With HSE06, we obtain for a substitutional Pt dopant (Pt_Si) in elemental silicon-I (charge +1, spin 1/2, about C3v symmetry, nucleus: Si with 3 Si at 2.35 to 2.36 Å and 1 Pt at 2.37 Å, with the most spin) a spin-up minus spin-down electron count in the atom's Voronoi cell of 0.230 electrons, an integrated s spin density inside the atomic PAW sphere of 0.011 electrons and a local p-channel spin population (PAW-sphere projection) of 0.090 electrons.